{"compound": "orthorhombic vanadium iron silicide V12FeSi3", "space_group": "Pmmm", "method": "r²SCAN", "fractional change in magnetic moment per fractional change in volume": 8.68, "B [GPa]": 197}
{"compound": "triclinic C22H28MnN6O10S2", "space_group": "P-1", "method": "r²SCAN+rVV10", "Vzz(Mn) [×10²¹ V/m²]": -2.63, "η of the EFG at Mn": 0.77, "modulus of the manganese nuclear quadrupole coupling e²Qq/h [MHz]": 21.0, "frequency of the uppermost Mn NQR line [MHz]": 5.76, "Vzz(S) [×10²¹ V/m²]": -21.8, "η of the EFG at S": 0.86}
{"compound": "hexagonal calcium nickel phosphide Ca2Ni6P3", "space_group": "P-62m", "method": "r²SCAN", "heat of formation [eV/atom]": -0.70}
{"compound": "Y3Pd7As4", "space_group": "C2/m", "method": "r²SCAN", "reflectance at 450 nm [%]": 44, "reflectance at 550 nm [%]": 44, "reflectance at 633 nm [%]": 44, "reflectance at 650 nm [%]": 44}